compound; space group; method; mean linear thermal expansivity at 300 K calculated with a machine-learned force field (MLFF) [ppm/K]; MLIP-predicted mean CLTE, 300 K to 1000 K [ppm/K]; Grüneisen γ (300 K, ML potential); constant-volume temperature derivative of pressure at 300 K from a machine-learned force field [MPa/K]; linear thermal expansion coefficient along the a axis at 300 K from a machine-learning potential [ppm/K]; αb (300 K, MLIP) [ppm/K]
ZrTiGe2; Cmcm; a learned potential, quasi-harmonic to first order, on a structure that the potential relaxed and DFT didn't; 9.0; 9.6; 1.54; 3.26; 6.8; 8.2